Computed values

We ran HSE06 hybrid DFT on In2Ga2PAs3 (Pmm2, No. 25) and found that its calculated smallest direct gap is 0.825 eV.

When SrPdZn4 (P-6m2) is calculated with DFT (PBEsol), the volume is 17.9 Å³ per atom.

When LiHfIrGe (F-43m) is calculated with DFT-LDA, the volume is 14.5 Å³ per atom.

When Co2ZnSn (Fm-3m) is calculated with r2SCAN meta-GGA, the formation energy is 0.09 eV per atom.

We ran PBEsol+DMFT on manganese dioxide (Pnnm, No. 58) and found that its largest lasting moment of a d shell in the paramagnet is 2.883 μB and its largest instantaneous moment of a d shell is 3.091 μB.

We ran DFT (PBEsol) on YCo4Ga (F-43m) and found that its volume is 13.2 Å³ per atom.

We ran DFT (PBEsol) on AgGaGeSeS3 (P1, No. 1) and found that its calculated smallest direct gap is 1.651 eV.

When silver gallium telluride (P-4m2, No. 115) is calculated with PET-OMAD-S (machine-learned potential), the formation energy is -0.19 eV per atom. As measured, AgGaTe2 (I-42d) has a formation enthalpy of -119.6 kJ/mol (298 K, EMF).

When Sc4InAl (P-6m2, No. 187) (sheared by +4.5% between the [0001] and [1-100] axes) is calculated with HSE06 hybrid DFT (remark: without LO-TO splitting), the highest zone-center phonon is 283 cm⁻¹.

When InAl3P2As2 (R3m) (at 2 GPa) is calculated with GFN1-xTB (tight binding), the volume is 22.0 Å³ per atom.

We ran r2SCAN+D4 on In4GaAs4Sb (R3m, No. 160) and found that its formation energy is -0.35 eV per atom.

We ran mBJ on Sc2InN3 (I4/mmm) (at 20 GPa) and found that its calculated band gap is 1.34 eV.

We ran TASK on RbScSe2 (P-3m1) and found that its calculated band gap is 2.39 eV.

When TiMo2CN2 (Cm) is calculated with DFT (PBEsol), the lowest optical phonon at the zone centre (negative if imaginary) is 259.1 cm⁻¹, the electron-phonon coupling constant λ is 0.129 and the electrons' mean free path at 300 K is 16.11 nm.

When MgY2Ag (P4/mmm, No. 123) is calculated with MACE-MPA-0 (machine-learned potential), the volume is 25.8 Å³ per atom.

When BaLa2Co (R3m, No. 160) is calculated with PBEsol+DMFT, the largest lasting moment of a d shell in the paramagnet is 0.063 μB, the largest instantaneous moment of a d shell is 1.384 μB and the mass enhancement of the quasiparticles is 1.028.

We ran HSE06 hybrid DFT on Ni2Co3Pd (P-6m2, No. 187) (remark: doubtful: the run may have ended in a false, metastable or unconverged electronic or spin state) and found that its density of states within about 0.2 eV of the Fermi level is 0.558 states/eV per atom, its spin polarisation near the Fermi level is -59.35 % and its largest spin moment on one atom is 2.143 μB.

We ran DFT (PBEsol) on SrCaAu2Ga2 (P-3m1, No. 164) (remark: without LO-TO splitting) and found that its highest zone-center phonon is 208 cm⁻¹.

When Sb4Se3 (R-3m, No. 166) is calculated with HSE06+D3(BJ), the formation energy is -0.18 eV per atom.

When Au2ZnSb (R3m, No. 160) is calculated with rev-vdW-DF2, the formation energy is -0.06 eV per atom.

We ran r2SCAN+rVV10 on Ti2Pt2Cu2InAl (P-4m2, No. 115) and found that its formation energy is -0.66 eV per atom.

We ran PBEsol+D3(BJ) on Cs2RbKClF3 (Pm, No. 6) and found that its energy of mixing from Cs2RbKF4 and Cs2RbKCl4 in the P2/m structure is 49.42 meV/atom.

We ran HSE06 hybrid DFT on wurtz-kesterite copper zinc silicon sulfide (+2.4% isotropic strain within the (100) plane) and found that its calculated smallest direct gap is 2.874 eV. Experimentally, unstrained Cu2ZnSiS4 (wurtz-stannite, Pmn21) has a smallest direct gap of 3.48 eV (single crystal, E parallel to c, extrapolated to 0 K, piezoreflectance).

We ran DFT (PBEsol) on Co2RuAl3 (P4/mmm, No. 123) (remark: without LO-TO splitting) and found that its highest zone-center phonon is 415 cm⁻¹.

When Al2S2Se (Imm2, No. 44) is calculated with mTASK, the hole mass (harmonic mean over directions) is 0.864 m_e.

When Cs4AuHCl2 (P2/m, No. 10) is calculated with r2SCAN+D3(BJ)-ATM, the volume is 41.5 Å³ per atom.

We ran SevenNet-0 (machine-learned potential) on Rb2CdF4 (I4/mmm, No. 139) (+1.6% isotropic strain within the (001) plane) and found that its energy relative to the unstrained cell is 2.014 meV/atom and its mean in-plane stress, positive in tension is 0.975 GPa.

We ran HSE06 hybrid DFT on K4Sr4AsPBi2 (I4mm, No. 107) and found that its calculated smallest direct gap is 1.284 eV.

When Ba2Zn2AsSbF2 (P4mm, No. 99) (uniaxial strain ε = -1.5% along [100]) is calculated with PET-MAD-S 1.6 (machine-learned potential), the lowest optical phonon at the zone centre (negative if imaginary) is 64.20 cm⁻¹.

We ran r2SCAN+rVV10 on Fe2BiSbO8 (Immm, No. 71) and found that its calculated smallest direct gap is 0.942 eV.

We ran DFT (PBEsol) on IrNiCu (I4mm) (at 5 GPa) and found that its density of states within about 0.2 eV of the Fermi level is 1.274 states/eV per atom and its mean Fermi velocity is 2.673 10⁵ m/s.

We ran r2SCAN meta-GGA on RbCO3 (R-3c) (on the lattice of CsCO3) (remark: doubtful: the average over energy may be far from the value at the Fermi level itself, and can even change the other way) and found that its density of states within about 0.2 eV of the Fermi level is 1.117 states/eV per atom.